crystal, space group, case, functional, remark, result
bare Co(0001), -, "C atom (in C4H10Al; bonded to 2 H, C and Al; C-C 1.53 Å, C-Al 1.98 Å) of reacted AlEt3 (split into C4H10Al (on Co) and C2H5 (on Co)), coverage 1.19 per nm²", RPBE ΔSCF on r2SCAN+rVV10 geometries, not checked against measurements; other products may be lower; the hole is probably overscreened in this small cell, "core-level C 1s binding-energy shift (relative to C bonded to 2 H, C and Al in gaseous AlEt3, after adding the adsorbate-free surface's work function) -0.98 eV"
gas-phase dissociative electron attachment e⁻ + ZnCl(OEt) → ZnCl⁻ + OEt, -, -, r2SCAN-D4//ωB97X-D3(BJ), not checked against measurements; a structure keeps a stray imaginary mode, thermochemical threshold energy at 0 K 1.27 eV
the reaction MoCl2* → MoCl* + Cl* on Mo(110) precovered with 5.3 C per nm², -, 1.12 nm² cell, r2SCAN+rVV10//rev-vdW-DF2, "the same calculation in rev-vdW-DF2 missed its lab check on clean surfaces' barriers; the surface itself rearranges; the layer rearranges into a higher form than its reference, and a lower one may exist; the layer has a lower arrangement that the search missed", reverse activation barrier from the separately adsorbed products 0.88 eV
gas-phase ligand-exchange reaction Ga(CH3)3 + TiCl4 → Ga(CH3)2Cl + Ti(CH3)Cl3, -, -, PW6B95-D3(BJ)//ωB97X-D3(BJ), not checked against measurements; a lower saddle may exist, "transition-state enthalpy at 298 K (relative to the separated reactants, singlet path, step 2 of 2) 2.6 kJ/mol"
CH2CHNH2 adsorbed on the (010) surface of NiSi with mixed Ni/Si termination (lattice parameters b < a < c), -, -, RPBE//rev-vdW-DF2, the same calculation in rev-vdW-DF2 missed its lab check, "adsorption energy (negative if bound) -1.35 eV; formation energy (against CH4(g), NH3(g) and H2(g)) 1.67 eV"
aqueous cleavage of the Si-O bond of Si(OH)2-O in the ring Si(OH)2O(Si(OH)2O) (a cluster model of strained SiO2) by H3PO4, -, "explicit solvation by 3 further H2O, 1 mol dm⁻³ etchant, by an associative mechanism", B3LYP-D4/C-PCM, this method missed its lab check, Gibbs energy rise at 25 °C (between the two points that set ωB97M-V's barrier) -6.2 kJ/mol
"aqueous In(OH)2(H2O)-PH2 + H2SO4 reaction (In–P cleavage, InP cluster model)", -, "route starting with metal binding of the new group, in 1 M pre-associated etchant with 3 extra explicit solvent waters", LC-ωPBE-D3(BJ)/SMD//B3LYP-D4, "this method missed its lab check; the metal has fewer neighbors than in many solids, so may react far more easily than its film; the metal may hold too few waters; ωB97M-V's barriers on metals are below measured ones", "Gibbs energy barrier at 25 °C (largest rise from the reactants or any minimum reached first) 69.5 kJ/mol; log10 of the Eyring rate per bond in s⁻¹ (25 °C, 1 mol/L of preassociated etchant) 0.6"
α-cristobalite SiO2(101) with single silanols (one OH per surface Si) at 4.9 per nm², -, "reaction O-ZrCl3* + H2O → O-ZrCl2(OH)* + HCl (co-reactant's ligand exchange; following O-H* + ZrCl4 → O-ZrCl3* + HCl; the grafted Zr is bonded to one O and one OH of the surface), slab model with a 1.63 nm² lateral cell", transition-state theory on HSE06-D3(BJ)//r2SCAN+rVV10, r2SCAN+rVV10 missed its lab check on barriers; the products lie above the transition state, "log10 of the rate of crossing the barrier in s⁻¹ (from the gas at 1 Torr, per free site, 200 °C) 2.2; log10 of the rate of crossing the barrier in s⁻¹ (from the gas at 1 Torr, per free site, 300 °C) 2.3; log10 of the rate of crossing the barrier in s⁻¹ (from the gas at 1 Torr, per free site, 400 °C) 2.5; log10 of the rate constant of crossing the barrier in s⁻¹ (from the adsorbed state, 100 °C) 1.3; log10 of the rate constant of crossing the barrier in s⁻¹ (from the adsorbed state, 200 °C) 4.0; log10 of the rate constant of crossing the barrier in s⁻¹ (from the adsorbed state, 300 °C) 5.7"
neutral Be atom interacting with a neutral Zn atom in vacuum, -, "lab energies for Be on stationary Zn, classical scattering off the repulsive wall of the lowest electronic state found", scalar-relativistic r2SCAN, not checked against measurements, nuclear stopping cross section (at 114 eV) 43.3 eV Å²; nuclear stopping cross section (at 341 eV) 68.9 eV Å²; nuclear stopping cross section (at 1138 eV) 96.0 eV Å²; nuclear stopping cross section (at 3414 eV) 113 eV Å²
amorphous In-Ga-Zn-O (In:Ga:Zn = 1:3:2), -, "H atom (neighbours In at 1.80 Å (which has 4 O), Zn at 2.19 Å (4 O); nearest O at 2.56 and 2.62 Å) at interstitial H (charge -1; as H on metal; nearest metals In at 1.8 Å, Zn at 2.2 Å, Zn at 2.9 Å, Zn at 2.9 Å and Ga at 3.1 Å)", LAK on r2SCAN geometries, "such values missed their lab check, which had only other elements; a learned potential made the glass; usually not the lowest form at this charge; includes a lasting rearrangement of the glass", quadrupole coupling C_Q of ²H 0.057 MHz; field-gradient asymmetry η 0.02
"Si3Ge:Sn (P-4m2, [Sn] = 7.5×10²⁰ cm⁻³, 2.08% of Si sites)", -, "ordered alloy, periodic array of neutral dopants, site beside 2 Si and 2 Ge, at the undoped r2SCAN lattice, site symmetry mm2, no spin-orbit coupling", LAK on r2SCAN geometries, "not checked against measurements; another form is close in energy, and other methods may prefer it", "dopant scattering potential for electrons (rms matrix element times cell volume, between states 0.57 Å⁻¹ apart and 0.21 eV from the band edge) 20 eV Å³"
"interstitial O in loosely packed, low-density amorphous InGaZnO4 (5.24 g/cm³)", -, "at a site where it rests at charge 0 as a peroxide ion, with O bonded to Ga at 1.93 Å, Zn at 2.25 Å, In at 2.48 Å, and O bonded to Zn at 2.11 Å, In at 2.15 Å, Zn at 2.38 Å", HSE06 (relaxed in HSE06), "a learned potential made the glass; not checked against measurements, and a related check on crystals missed; one site in one model; a lower form of another sort isn't counted", transition level below conduction band (0/-1) 0.87 eV; transition level below conduction band (-1/-2) 1.52 eV; transition level above valence band (0/-1) 1.86 eV; transition level above valence band (-1/-2) 1.21 eV
gas-phase reaction NbCl4(NHMe) → NbCl4 + NHMe, -, -, a collision-limit estimate on ωB97M(2)//PBE0-D3(BJ), not checked against measurements, log10 of an upper bound on the high-pressure rate constant in s⁻¹ (200 °C) -10.5; log10 of an upper bound on the high-pressure rate constant in s⁻¹ (300 °C) -5.4; log10 of an upper bound on the high-pressure rate constant in s⁻¹ (400 °C) -1.8
NH2OH + Si(OH)2(OSiH3)2 reaction yielding Si(OH)2(ONH2)(OSiH3) + SiH3(OH) in water, -, "in pure water, 1 M undissociated molecules, continuum solvation only", r2SCAN-D4/SMD//B3LYP-D4, checked against only a few measurements, Gibbs energy of reaction at 25 °C 18.2 kJ/mol
clean (110) surface of NiAl, -, "N atom (bonded to 2 C and Si, and to Al of the surface; one of 2 alike) of intact adsorbed SiMe2(NMe2)2, θ = 1.08 nm⁻²", r2SCAN on r2SCAN+rVV10 geometries, the hole is probably overscreened in this small cell, "Bader charge of N (with the core hole, counting its charge) -1.36 e; adsorbate's gain of Bader electrons with the core hole (which overstates the charge transfer) 0.35"
NH3-aided aqueous reaction of water with the SiO2 model cluster Si(OSiH3)2F-OSiH3 that breaks the Si–O bond, -, "explicit solvation by 3 further H2O, 1 mol dm⁻³ etchant, by an associative mechanism", PBE0-D3(BJ)/SMD//B3LYP-D4, this method missed its lab check, "Gibbs energy of the reactant complex relative to the separated reactants (25 °C) 30.9 kJ/mol; Gibbs energy of the first transition state relative to the separated reactants (Si-O forms and H transfer, 25 °C) 61.1 kJ/mol; Gibbs energy of the first intermediate relative to the separated reactants (adduct, 25 °C) 11.8 kJ/mol; Gibbs energy of the second intermediate relative to the separated reactants (adduct, 25 °C) 56.7 kJ/mol; Gibbs energy of the third intermediate relative to the separated reactants (adduct, 25 °C) 56.2 kJ/mol; Gibbs energy of the product complex relative to the separated reactants (25 °C) 5.1 kJ/mol"
HfO2/SiO2/Si(110), -, O atom (bonded to 1 Si at 1.61 Å and 1 Hf at 1.96 Å with an angle of 133°; 0.8 Å into the amorphous SiO2 from the SiO2/HfO2 interface nearest the channel's lower face) in a stack, HSE06 ΔSCF, atoms' shifts narrowly missed their lab check; one small model of the interface, core-level O 1s binding-energy shift (relative to the mean line inside the amorphous SiO2 on the channel's upper face) -1.26 eV
gaseous Hf(SiH3)(OMe)3, -, name: trimethoxo(silyl)hafnium, ωB97M-V without VV10//ωB97X-D3(BJ), -, dipole moment 4.01 D
Ti3SiC2, P63/mmc, -, HSE06, not checked against measurements, "product ρλ of resistivity and mean free path (constant mean free path, along a) 15.3 ×10⁻¹⁶ Ω m²; product ρλ of resistivity and mean free path (constant mean free path, along c) 14.1 ×10⁻¹⁶ Ω m²; product ρλ of resistivity and mean free path (constant mean free path, averaged over directions) 14.9 ×10⁻¹⁶ Ω m²"
(100) surface of cubic (Fm-3m) HfO2, -, "bare, lowest termination found", r2SCAN+rVV10, not checked against measurements; keeps its phase only while its symmetry is held, surface energy 2.98 J/m²
an isolated pair of neutral Si and Sn atoms, -, "lowest electronic state found, relative to the separate atoms", scalar-relativistic ωB97M-V, not checked against measurements, interaction energy (2.2 Å apart) -2.080 eV
gas-phase reaction Sn(dmap)2 → Sn(dmap) + dmap, -, dmap: 1-dimethylamino-2-propoxo, CCSD(T)//PBE0-D3(BJ), not checked against measurements, bond dissociation enthalpy at 298 K 410.8 kJ/mol
GaAs, F-43m, "ordered alloy with Cd on 1 of 8 Ga sites, neutral Ga7CdAs8 cell of symmetry F-43m, in tension along [111], other stresses relaxed", RPBE, -, true tensile stress (at 1% tensile strain) 0.80 GPa; true tensile stress (at 2.5% tensile strain) 1.98 GPa; true tensile stress (at 5% tensile strain) 3.94 GPa; true tensile stress (at 7.5% tensile strain) 5.73 GPa; true tensile stress (at 10% tensile strain) 7.24 GPa; true tensile stress (at 12.5% tensile strain) 8.30 GPa
an isolated pair of neutral P and Nb atoms, -, "lowest electronic state found, relative to the separate atoms", scalar-relativistic r2SCAN, not checked against measurements, interaction energy (0.5 Å apart) 1173.1 eV; interaction energy (0.6 Å apart) 665.6 eV; interaction energy (0.7 Å apart) 410.7 eV; interaction energy (0.8 Å apart) 265.0 eV; interaction energy (0.9 Å apart) 172.0 eV; interaction energy (1 Å apart) 110.5 eV